Simulation summary

a-SiO$_{2}$ (4.1 OH/nm²), surface O atom (bonded to 2 Si, and to Al of the adsorbate; 0.7 Å below the adsorbate-free surface's top heavy atom) beside reacted AlMe3 (split into C2H6Al (on O) and CH3 (on Si)), at a coverage of 0.69/nm² | PBEsol ΔSCF on r2SCAN+rVV10 geometries (remark: its lab check passed, but had no case like this; one small patch, and a learned potential made the glass; the surface is metastable, as it has a lower form; other products may be lower) | O 1s XPS binding energy referred to the vacuum level of the surface before adsorption and calibrated to a single measured peak: 539.20 eV | O 1s CLS relative to the substrate component: 1.04 eV
bare α-Al2O3(0001), surface O atom (bonded to 2 Al, and to Si of the adsorbate; 0.4 Å above the adsorbate-free surface's top heavy atom) beside reacted SiMe3F (split into C2H6FSi (on Al and O) and CH3 (on Al)), coverage 0.73 per nm² | r2SCAN ΔSCF on r2SCAN+rVV10 geometries (remark: its lab check passed, but had no case like this; other products may be lower) | O 1s XPS binding energy referred to the vacuum level of the surface before adsorption and calibrated to a single measured peak: 536.88 eV | O 1s CLS relative to the substrate component: 1.54 eV | O 1s XPS shift due to initial-state effects, measured from the substrate's own peak: 1.47 eV | O 1s final-state shift vs. the substrate line: 0.07 eV
hydroxylated (-111) surface of monoclinic HfO$_{2}$ with 2.3 terminal and 2.3 bridging OH groups per nm², surface O atom (bonded to 3 Hf, and to O of the adsorbate; 1.3 Å below the adsorbate-free surface's top heavy atom) beside adsorbed atomic O, at a coverage of 0.76/nm² | r2SCAN ΔSCF on r2SCAN+rVV10 geometries (remark: its lab check passed, but had no case like this; less sure, as electrons probably drifted into a level that the hole pulls down) | O 1s XPS binding energy referred to the vacuum level of the surface before adsorption and calibrated to a single measured peak: 537.59 eV | O 1s CLS relative to the substrate component: 2.39 eV | O 1s final-state shift vs. the substrate line: 0.36 eV